Simulation summary

a-InGaZnO4, O atom (bonded to 1 In, 1 Ga and 1 Zn; 2.59 Å from the defect) at an O vacancy holding one H (charge +1; as H on metal; the missing O was bonded to 2 Ga and 1 Zn; nearest metals Ga at 1.8 Å, Zn at 2.0 Å, Ga at 2.8 Å, In at 2.9 Å and In at 3.4 Å) / DFT-r2SCAN (remark: such values missed their lab check; a learned potential made the glass; includes a lasting rearrangement of the glass) / ¹⁷O NMR quadrupolar coupling parameter C_Q: 5.15 MHz / EFG tensor asymmetry: 0.40
a-C:H network whose H atomic fraction is 36% (represented by C96H54), reaction C=C + H2O → C(OH)-CH of one molecule with one C=C bond, at one 1.35 Å bond picked for a low transition state, with the attacked C bonded to 3 C, and the double bond's other C to 3 C at angles of 109° and 115° to the bond / transition-state theory on r2SCAN+rVV10 (remark: not checked against measurements; the glass is a bond-switching model; no tunnelling or back reaction) / base-10 logarithm of the ZPE-inclusive rate prefactor in s⁻¹ at 25 °C: 14.3 / log10 of the rate constant in s⁻¹ from the pre-reaction complex at 400 °C: -0.6 / common logarithm of the rate per bond in s⁻¹ at sorption equilibrium with 1 bar of gas at 400 °C: -6.7 / base-10 logarithm of the ZPE-inclusive rate prefactor in s⁻¹ at 400 °C: 13.4 / log10 of the rate constant in s⁻¹ from the pre-reaction complex at 900 °C: 5.1 / common logarithm of the rate per bond in s⁻¹ at sorption equilibrium with 1 bar of gas at 900 °C: -1.3
a-Al2O3 (7.2 OH/nm²), reaction O-H* + MoOF4 → O-MoOF3* + HF at a full inhibitor layer of aniline (bound by aniline + OH* → C6H6N* + H2O; 4.5 per nm²), less one molecule per cell,, A = 1.11 nm² per cell / r2SCAN+rVV10 (remark: one patch of a glass that a learned potential made; the slab has a lower form) / Bader net atomic charge of the reacting H at the saddle point: 0.68 e / Bader net atomic charge of the reacting Mo at the saddle point: 2.86 e / Bader net atomic charge of the reacting F at the saddle point: -0.72 e
gaseous Si(NEt2)(OMe)2, name: (diethylamido)dimethoxosilicon / ωB97X-D3(BJ) / Hirshfeld charge of the silicon atom: 0.36 e / q_Hirshfeld(NEt2): -0.06 e / Hirshfeld charge per OMe ligand: -0.14 e / unpaired spin population on silicon from Hirshfeld analysis: 0.69 / NEt2 Hirshfeld spin population: 0.15 / Hirshfeld spin population of each OMe group: 0.1
a shorted capacitor of tetragonal (P4mm) BaTiO3 (001) between SrO-ended SrRuO3(001) electrodes, 17 cation planes thick, ending in TiO2, cubic perovskite SrRuO3 strained to fit the film, abrupt single-domain model, planes counted from the interface that the polarization points away from / r2SCAN+rVV10 (remark: not checked against measurements) / PDOS of cation plane 1 at the Fermi level: 0.041 per eV per cation / PDOS of cation plane 2 at the Fermi level: 0.0016 per eV per cation / PDOS of cation plane 3 at the Fermi level: 0.0015 per eV per cation / PDOS of cation plane 4 at the Fermi level: 3.5e-05 per eV per cation / PDOS of cation plane 5 at the Fermi level: 7.9e-05 per eV per cation / PDOS of cation plane 6 at the Fermi level: 1.4e-06 per eV per cation
atomic chlorine adsorbed on iridium (111) with silicon preadsorbed at 16.5 atoms/nm², in-plane cell area 1.03 nm² / r2SCAN+rVV10//rev-vdW-DF2 (remark: the same calculation in rev-vdW-DF2 missed its lab check on clean surfaces; the layer has a lower arrangement that the search missed; the layer is metastable) / adsorption energy (negative values indicate binding): -3.91 eV / change in adsorption energy relative to the clean surface (positive = weaker binding): -0.51 eV
baddeleyite-type hafnia, iridium at the hafnium position, net magnetization 3 μB (q = +2), 2 μB (q = +1), metastable geometry for q = +1 / r2SCAN + one-dimensional multiphonon theory with HSE06 coupling (remark: the spin is unsure; the host also self-traps holes; such values missed their lab check badly, and real capture can be far faster) / direct non-radiative multiphonon capture cross-section for holes at 300 K, defect initially in charge state +1: 1.5e-18 cm²
slab model of the tetragonal Hf0.5Zr0.5O2 (101) surface (P42/nmc, free-standing, 5 cation layers), indexed with a = 3.6 Å, b = 3.6 Å, c = 5.2 Å, alternating Hf/Zr layers, coverage of 2 H2O per 45 Å² surface cell on each side / LDA on r2SCAN+rVV10 geometries (remark: the same calculation in r2SCAN+rVV10 missed its lab check; it may have no barrier to the lower form; only metastable) / specific surface energy (mean of both faces, relative to the crystal and free H2O at 0 K): 0.25 J m-2 / binding energy per adsorbed H2O relative to the pristine film (negative for favorable binding): -1.677 eV
tantalum disilicide [P6_222, #180], interstitial titanium diffusion / PBEsol on r2SCAN geometries (remark: not checked against measurements) / E_m along [001]: 0.53 eV / barrier to long-range 3D migration: 0.61 eV / dissolution energy of Ti at the rate-limiting saddle point (reference: bulk titanium): 5.11 eV
gas-phase reaction SiH2Cl2 + NH3 → SiHCl2(NH2) + H2 / PBE0-D3(BJ) / enthalpy change of the reaction at 298 K: -55.1 kJ mol⁻¹ / entropy of reaction at 298 K and 1 bar: -15 J/(mol K)
ordered Ga0.125Al0.875N [Cm, #8], phosphorus at the nitrogen position, ordered alloy structure, 2a position with a local environment of 3 Al and 1 Ga, site–neighbour distances averaging 1.91 Å / DFT-HSE06 / spectral width of the emission at T = 300 K (e⁻ capture, initial q = +1): 0.53 eV
the reaction cyclo[CH(SiH3)CHCHCHCH]* → cyclo[CH(SiH2)CHCHCHCH]* + H* on Ni/Si-terminated NiSi(111) / RPBE//rev-vdW-DF2 (remark: not checked against measurements) / ΔE of reaction with adsorbates at infinite separation: -0.63 eV